Calculated properties

1. MgCu2HfO4 (P-6m2): GGA-PBE calculated density 6.583 g cm⁻³, average nearest-neighbor distance ⟨dNN⟩ 2.064 Å, lattice parameter a 3.641 Å, unit-cell edge length c 8.653 Å, avg. NN distance at the Hf site (5 neighbors) 2.087 Å
2. Ca2Cr2O5 (#55): r²SCAN (remark: not the ground state) calculated density 4.189 g cm⁻³, average nearest-neighbor distance ⟨dNN⟩ 2.006 Å, lattice parameter a 5.348 Å, lattice parameter b 10.03 Å, unit-cell edge length c 3.903 Å, avg. NN distance at the Cr site (5 neighbors) 1.933 Å
3. TaNbS3Se (P3m1): PBE+D3(BJ) calculated density 6.394 g cm⁻³, average nearest-neighbor distance ⟨dNN⟩ 2.487 Å, lattice parameter a 3.333 Å, unit-cell edge length c 12.12 Å, avg. NN distance at the Nb site (6 neighbors) 2.473 Å
4. ZrSiO4 (Amm2): DFT-LDA calculated density 2.227 g cm⁻³, average nearest-neighbor distance ⟨dNN⟩ 1.695 Å, lattice parameter a 9.387 Å, lattice parameter b 5.799 Å, unit-cell edge length c 10.04 Å [measured: ZrSiO4 (zircon, I41/amd): density 4.68 g/cm³ (theoretical density)]
5. ordered Ge0.125Si0.875C (#160): GGA-PBE calculated density 3.542 g cm⁻³, average nearest-neighbor distance ⟨dNN⟩ 1.901 Å, lattice parameter a 3.115 Å, unit-cell edge length c 61.14 Å, avg. NN distance at the Ge site (4 neighbors) 1.952 Å
6. PdSe2 (palladium diselenide) (#194), at 3 GPa: GGA-PBEsol calculated density 7.816 g cm⁻³, average nearest-neighbor distance ⟨dNN⟩ 2.536 Å, shortest Pd nearest-neighbor distance 2.536 Å [measured: PdSe2 (distorted pyrite-type orthorhombic, Pbca) at ambient pressure: density 6.77 g/cm³]
7. ordered Cd0.5Hg0.5S (#160): GGA-PBEsol calculated density 6.217 g cm⁻³, average nearest-neighbor distance ⟨dNN⟩ 2.536 Å, lattice parameter a 4.149 Å, unit-cell edge length c 40.55 Å, avg. NN distance at the Hg site (4 neighbors) 2.546 Å
8. WRuSi (#216): GGA-PBEsol calculated density 10.82 g cm⁻³, average nearest-neighbor distance ⟨dNN⟩ 2.499 Å, lattice parameter a 5.771 Å, avg. NN distance at the W site (4 neighbors) 2.499 Å
9. BaBF4I (#216): GGA-PBE calculated density 4.193 g cm⁻³, average nearest-neighbor distance ⟨dNN⟩ 1.995 Å, lattice parameter a 8.223 Å, avg. NN distance at the Ba site (16 neighbors) 3.507 Å
10. GaAlNSb (#25): GGA-PBEsol calculated density 5.303 g cm⁻³, average nearest-neighbor distance ⟨dNN⟩ 2.133 Å, lattice parameter a 3.221 Å, lattice parameter b 3.982 Å, unit-cell edge length c 5.674 Å, avg. NN distance at the N site (4 neighbors) 1.998 Å
11. La2RuGaO6 (#87): GGA-PBEsol calculated density 7.604 g cm⁻³, average nearest-neighbor distance ⟨dNN⟩ 2.062 Å, lattice parameter a 5.476 Å, unit-cell edge length c 7.932 Å, avg. NN distance at the Ga site (6 neighbors) 1.958 Å
12. GaAl2B3P6 (#156): r²SCAN calculated density 2.973 g cm⁻³, average nearest-neighbor distance ⟨dNN⟩ 2.100 Å, lattice parameter a 3.509 Å, unit-cell edge length c 17.91 Å
13. WMoSe4 (P-6m2): PBE+D3(BJ) calculated density 8.320 g cm⁻³, average nearest-neighbor distance ⟨dNN⟩ 2.532 Å, lattice parameter a 3.280 Å, unit-cell edge length c 12.76 Å, avg. NN distance at the W site (6 neighbors) 2.536 Å
14. SiP2O7 (P63/m), started as P63: GGA-PBEsol calculated density 2.862 g cm⁻³, average nearest-neighbor distance ⟨dNN⟩ 1.550 Å, lattice parameter a 4.739 Å, unit-cell edge length c 12.05 Å, shortest Si nearest-neighbor distance 1.769 Å [measured: SiP2O7 (AIII, monoclinic, P21/c): density 3.046 g/cm³ (single crystal, X-ray density, X-ray diffraction)]
15. BaSrZr2O6 (#25): GGA-PBE calculated density 5.612 g cm⁻³, average nearest-neighbor distance ⟨dNN⟩ 2.242 Å, lattice parameter a 4.204 Å, lattice parameter b 8.405 Å, unit-cell edge length c 4.215 Å, avg. NN distance at the Zr site (6 neighbors) 2.105 Å
16. Mg5Cd3S8 (P222): GGA-PBEsol calculated density 3.182 g cm⁻³, average nearest-neighbor distance ⟨dNN⟩ 2.459 Å, lattice parameter a 5.695 Å, lattice parameter b 5.726 Å, unit-cell edge length c 11.45 Å
17. CrFeCoCd (#216): GGA-PBEsol calculated density 8.504 g cm⁻³, average nearest-neighbor distance ⟨dNN⟩ 2.606 Å, lattice parameter a 6.019 Å, avg. NN distance at the Cd site (8 neighbors) 2.606 Å
18. InAlO3 (P63/mmc): GGA-PBEsol calculated density 5.783 g cm⁻³, average nearest-neighbor distance ⟨dNN⟩ 1.938 Å, lattice parameter a 3.253 Å, unit-cell edge length c 11.89 Å, avg. NN distance at the Al site (5 neighbors) 1.880 Å
19. In3PAs2 (#156): GGA-PBEsol calculated density 5.327 g cm⁻³, average nearest-neighbor distance ⟨dNN⟩ 2.591 Å, lattice parameter a 4.257 Å, unit-cell edge length c 10.44 Å, avg. NN distance at the In site (4 neighbors) 2.608 Å
20. FeIr3 (#221): GGA-PBE (remark: not the ground state) calculated density 18.75 g cm⁻³, average nearest-neighbor distance ⟨dNN⟩ 2.706 Å, lattice parameter a 3.826 Å, avg. NN distance at the Ir site (12 neighbors) 2.706 Å [measured: density 19.3 g/cm³ (chengdeite, X-ray density), a = 3.792 Å (chengdeite)]
21. ReAg (Cmmm): r²SCAN calculated density 15.32 g cm⁻³, average nearest-neighbor distance ⟨dNN⟩ 2.690 Å, lattice parameter a 2.773 Å, lattice parameter b 4.609 Å, unit-cell edge length c 4.986 Å, avg. NN distance at the Re site (14 neighbors) 2.950 Å
22. Pb3AsPO8 (#160): rev-vdW-DF2 calculated density 7.724 g cm⁻³, average nearest-neighbor distance ⟨dNN⟩ 1.822 Å, lattice parameter a 5.591 Å, unit-cell edge length c 20.38 Å, avg. NN distance at the As site (4 neighbors) 1.717 Å
23. gallium antimonide-I, -0.75% uniaxial strain along [110]: GGA-PBE calculated density 5.318 g cm⁻³, average nearest-neighbor distance ⟨dNN⟩ 2.685 Å, distance from gallium to the closest atom in its first coordination shell 2.685 Å, maximum first-shell bond length around gallium 2.690 Å, strain averaged over the two transverse directions 0.188 % [measured: unstrained GaSb (zincblende, F-43m): density 5.62 g/cm³]
24. RuCo3 (C2/m): GGA-PBE calculated density 9.939 g cm⁻³, average nearest-neighbor distance ⟨dNN⟩ 2.505 Å, lattice parameter a 8.399 Å, lattice parameter b 2.550 Å, unit-cell edge length c 4.405 Å, β angle of the conventional unit cell 100.2 degrees